Calculated properties

We ran LAK on TaHfN (P4/nmm) and found that its calculated E<sub>gap</sub> is 0.0 eV.